DFT results

At the LAK on r2SCAN geometries level, an H atom (neighbours Ga at 1.61 Å (which has 3 O), Zn at 2.16 Å (4 O), In at 2.26 Å (5 O); nearest O at 2.42 and 2.67 Å) at an O vacancy holding one H (charge 0; as H on metal; the missing O was bonded to 1 In, 2 Ga and 1 Zn; nearest metals Ga at 1.8 Å, Zn at 2.1 Å, In at 2.3 Å, Ga at 2.4 Å and In at 3.3 Å) in am-InGaZnO₄ (remark: not checked against measurements; a learned potential made the glass; it may ionize in a larger cell; this form is never the stable one in HSE06) shows an isotropic ¹H hyperfine coupling of 6.2 MHz, a principal ¹H hyperfine value (smallest in size) of 5.5 MHz, a principal ¹H hyperfine value (middle in size) of 5.9 MHz and a principal ¹H hyperfine value (largest in size) of 7.3 MHz.
At the LAK on r2SCAN geometries level, an H atom (neighbours In at 1.83 Å (which has 5 O); nearest O at 2.69 and 2.75 Å) at an O vacancy holding one H (charge 0; as H on metal; the missing O was bonded to 1 In, 1 Ga and 1 Zn; nearest metals Zn at 2.3 Å, Ga at 2.4 Å, In at 2.6 Å, Ga at 2.9 Å and Zn at 3.1 Å) in amorphous In-Ga-Zn-O (In:Ga:Zn = 1:4:1) (remark: not checked against measurements; a learned potential made the glass; this form is never the stable one in HSE06) shows an isotropic ¹H hyperfine coupling of 13.1 MHz, a principal ¹H hyperfine value (smallest in size) of 11.6 MHz, a principal ¹H hyperfine value (middle in size) of 11.8 MHz and a principal ¹H hyperfine value (largest in size) of 15.8 MHz.
At the LAK on r2SCAN geometries level, an H atom (neighbours Ga at 1.66 Å (which has 4 O), In at 2.17 Å (4 O); nearest O at 2.38 and 2.51 Å) at an O vacancy with one H 2.2 Å away (charge 0; as H on metal; the missing O was bonded to 2 Ga and 1 Zn; the metals nearest to the vacant site are Ga at 1.9 Å, Zn at 2.5 Å, Ga at 2.7 Å, Zn at 3.1 Å and Zn at 3.2 Å) in amorphous In-Ga-Zn-O (In:Ga:Zn = 1:1:2) (remark: not checked against measurements; a learned potential made the glass; this form is never the stable one in HSE06) shows an isotropic ¹H hyperfine coupling of 18.2 MHz, a principal ¹H hyperfine value (smallest in size) of 16.3 MHz, a principal ¹H hyperfine value (middle in size) of 16.5 MHz and a principal ¹H hyperfine value (largest in size) of 21.6 MHz.